* C₄H₉N (space group P2₁/c), +4.5% shear strain between [100] and [010]: r²SCAN+D3(BJ) energy relative to the unstrained structure 0.330 meV per atom, shear stress τ 0.273 GPa
* Mn₂CoGe (space group F4̄3m), at 12 GPa: PBEsol cell volume per atom 10.8 A^3/atom